DFT results

Task: estimate the DFT-HSE06 result for Ca on Hf's site next to F on O's site in monoclinic HfO2 (P21/c) (charge 0, spin 1/2, on the O site with 3 Hf at a mean 2.08 Å, about C1 symmetry, nucleus: O with 1 O at 2.13 Å and 4 Hf at 2.21 to 2.34 Å, 2.13 Å from the atom with the most spin) (remark: this charge is never the stable one).
Answer: isotropic ¹⁷O hyperfine constant A_iso -69.9 MHz, electron–nuclear dipolar coupling constant T for ¹⁷O (A∥ = A_iso + 2T) -58.1 MHz, ¹⁷O NQCC -5.65 MHz, η_EFG 0.04, N↑ − N↓ in the atom's Voronoi cell 0.354 electrons and s-orbital spin population in the atom's PAW sphere 0.011 electrons

Q: What does DD-PBE0 on HSE06 geometries give for the strontium-hydrogen pair (Sr(Hf)–H(i)) in ordered Hf0.5Zr0.5O2 (No. 7) (polar orthorhombic phase, Hf and Zr in alternate (001) planes, charge 0, spin 1/2, about C1 symmetry, nucleus: O with 1 O at 2.08 Å, 1 Hf at 2.09 Å, 1 Zr at 2.10 Å and 1 Sr at 2.32 Å, with the most spin) (remark: this charge is never the stable one)?
A: The isotropic ¹⁷O hyperfine constant A_iso is -52.2 MHz, the electron–nuclear dipolar coupling constant T for ¹⁷O (A∥ = A_iso + 2T) is -94.7 MHz, the ¹⁷O NQCC is -9.69 MHz and the N↑ − N↓ in the atom's Voronoi cell is 0.585 electrons.

Q: What does PBEsol on HSE06 geometries give for Nb on Zr's site next to interstitial H in monoclinic ZrO2 (P21/c) (charge +1, spin 1/2, about C1 symmetry, nucleus: O with 1 Nb at 2.15 Å and 3 Zr at 2.17 to 2.28 Å, 2.15 Å from the atom with the most spin)?
A: The isotropic ¹⁷O hyperfine constant A_iso is -0.40 MHz, the electron–nuclear dipolar coupling constant T for ¹⁷O (A∥ = A_iso + 2T) is -3.06 MHz, the ¹⁷O NQCC is 1.08 MHz and the N↑ − N↓ in the atom's Voronoi cell is 0.024 electrons.

Q: What does DFT-HSE06 give for the germanium-lanthanum pair (Ge(Al)–La(Al)) in sapphire (Al2O3) (charge 0, spin 1/2, about C1 symmetry, nucleus: O with 3 Al at 1.84 to 1.96 Å and 1 Ge at 1.94 Å, 1.94 Å from the atom with the most spin) (remark: this charge is never the stable one)?
A: The isotropic ¹⁷O hyperfine constant A_iso is -141 MHz, the electron–nuclear dipolar coupling constant T for ¹⁷O (A∥ = A_iso + 2T) is -23.3 MHz, the ¹⁷O NQCC is 2.48 MHz, the η_EFG is 0.81, the N↑ − N↓ in the atom's Voronoi cell is 0.138 electrons and the s-orbital spin population in the atom's PAW sphere is 0.016 electrons.